DFT results

When orthorhombic Rb2PdF3Cl in Amm2 (applied [001]–[010] shear of +4.5%) is calculated with HSE06 hybrid DFT (remark: without LO-TO splitting), the top zone-centre optical mode is 510 cm⁻¹.
When K2TeBr4 in I4/mmm is calculated with DFT-LDA (remark: without LO-TO splitting), the top zone-centre optical mode is 170 cm⁻¹.
When cubic RuNiMgGa in F-43m is calculated with HISS (remark: without LO-TO splitting), the top zone-centre optical mode is 347 cm⁻¹.
We ran GGA-PBEsol on L21 FeCo2Ga (+2.4% biaxial strain parallel to (001)) (remark: without LO-TO splitting) and found that its top zone-centre optical mode is 258 cm⁻¹.
When Ti2PdAu3 in P4mm is calculated with GGA-PBEsol (remark: without LO-TO splitting), the top zone-centre optical mode is 267 cm⁻¹.
When rhombohedral SrIn2P2 in R-3m is calculated with PET-OMAD-S (machine-learned potential) (remark: without LO-TO splitting), the top zone-centre optical mode is 281 cm⁻¹.
We ran r2SCAN meta-GGA on tetragonal ZrTi2CdIn2 in I4/mmm (remark: without LO-TO splitting) and found that its top zone-centre optical mode is 246 cm⁻¹.
We ran GGA-PBEsol on LaPdGe2Si in I4mm (+1% biaxial strain in the (100) plane) (remark: without LO-TO splitting) and found that its top zone-centre optical mode is 344 cm⁻¹.
When orthorhombic Mg2Hg2SSeTe2 in Cmm2 is calculated with r2SCAN meta-GGA (remark: without LO-TO splitting), the top zone-centre optical mode is 324 cm⁻¹.
We ran r2SCAN meta-GGA on orthorhombic Au4AgSn3 in Pmm2 (-1% strain applied along the [001] axis) (remark: without LO-TO splitting) and found that its top zone-centre optical mode is 168 cm⁻¹.
When orthorhombic LaAgPt2Al2 in Cccm is calculated with GGA-PBEsol (remark: without LO-TO splitting), the top zone-centre optical mode is 365 cm⁻¹.
We ran GGA-PBEsol on RbSrH2F in P4/mmm (remark: without LO-TO splitting) and found that its top zone-centre optical mode is 1100 cm⁻¹.